Simulation summary

polar orthorhombic HfO₂ (space group Pca2_1) with 6.25% of the cations replaced by Si and 6.25% by Sn, stress-free, one Hf₂₈Si₂Sn₂O₆₄ SQS, monodomain, 1 = long axis, 3 = polarization direction with fluorite as the nonpolar reference by r2SCAN+rVV10 (remark: not checked against measurements; the polar phase is strongly distorted) -> piezoelectric constant e33 -2.37 C m⁻², piezoelectric constant e31 -2.60 C m⁻², piezoelectric constant e32 -1.45 C m⁻², piezoelectric constant e15 -0.40 C m⁻², piezoelectric constant e24 0.68 C m⁻²
(011̄2) face of α-AlF₃ after addition of one AlF₃ formula unit, ligand transfer F* + Sn(acac)2 → acac* + SnF(acac), which hands acac to the added Al atom (originally bonded to 5 F), surface unit cell of 1.92 nm² by rev-vdW-DF2//r2SCAN+rVV10 (remark: not checked against measurements) -> ΔE_min of the bound states found relative to the separated reactants -2.79 eV
β-Si₃N₄ (space group P6₃/m), complex of Ge incorporated on the Si sublattice and B incorporated on the Si sublattice, charge 0, spin 1/2, about Cs symmetry, nucleus: Si with 4 N at 1.72 to 1.74 Å, 3.5 Å from the atom with the most spin, mean of 2 alike by r2SCAN on HSE06 geometries -> atomic spin population (Voronoi partitioning) 0.000 electrons
antipolar orthorhombic (Pbca) Hf₀.₅Zr₀.₅O₂ doped with 6.25 cat.% Ca, charge-compensated by oxygen vacancies on 3.12% of the O sites, epitaxial constraint: polar phase (001), biaxial strain +2%, orientation of lowest energy for this phase, 1 SQS, Hf₁₅Zr₁₅Ca₂O₆₂ by HSE06 on r2SCAN+rVV10 geometries (remark: not checked against measurements) -> energy above the polar Pca2_1 film -23.2 meV per formula unit
the gas-phase addition Mo((CH3)3CN)2(N(CH3)2)2 + HCl → Mo((CH3)3CNH)((CH3)3CN)(N(CH3)2)2Cl by ωB97X-D3(BJ) -> Hirshfeld atomic charge on molybdenum in reactant 1 0.76 e, length of the reacting H–Cl bond in the second reactant 1.28 Å, Mayer bond order (MBO) of the reactive H–Cl bond in the second reactant 0.99
amorphous indium-zinc oxide (2:1 In:Zn), In atom (bonded to 6 O; 3.86 Å from the defect) at interstitial H (charge -1; as H on metal; nearest metals In at 1.8 Å, In at 1.8 Å, In at 3.2 Å, In at 3.5 Å and In at 3.6 Å) by r2SCAN (remark: not checked against measurements; a learned potential made the glass; usually not the lowest form at this charge; includes a lasting rearrangement of the glass; without the cell's charged background, about 0.2 eV higher per unit of positive charge; with the core hole its sign may differ) -> initial-state indium 1s core-electron binding energy minus its mean value in the film without defects 0.15 eV, In 1s binding energy shift in the initial-state approximation, relative to the same atom without the defect 0.00 eV
O dangling bond (backed by one Si) with added CH3 near the interface of SiO2 on the polar faces of 4H-SiC, 3.3 Å into the amorphous SiO₂ from interface 1, the Si face (0001) of 4H-SiC against SiO₂ by HSE06 (remark: one site in one model; the site was built around H, so may be tight; a lower structure may be missing; not checked against measurements) -> passivation reaction energy (negative if exothermic) exchanging atoms with graphite and H2 molecules (Fermi level at mid-gap of 4H-SiC) -1.61 eV, ΔEr of passivation by CH₄ releasing 1/2 H₂ (ΔEr < 0 exothermic), EF = midgap of 4H-SiC -0.23 eV
amorphous Ta2O5 with 4.7 OH per nm², surface O atom (bonded to 2 Ta, and to Al of the adsorbate; 1.7 Å below the adsorbate-free surface's top heavy atom) beside the adsorbed product of the step O-AlMe(OiPr)* + H2O → O-Al(OH)(OiPr)* + CH4 (earlier: AlMe2(OiPr) monomer binds at O-H and loses Me as CH4), coverage 0.79 per nm² by r2SCAN ΔSCF on r2SCAN+rVV10 geometries (remark: its lab check passed, but had no case like this; one small patch, and a learned potential made the glass; the surface is metastable, as it has a lower form; the product may have lower forms) -> O 1s core-level binding energy (CLBE, from the surface's pre-adsorption vacuum level, aligned to one measured peak) 535.39 eV, oxygen 1s core-electron binding energy shift (ΔCEBE) from the same level in the substrate 0.16 eV, initial-state contribution to the O 1s core-level shift relative to the substrate peak -0.27 eV, final-state term of ΔEB(O 1s) relative to the substrate peak 0.43 eV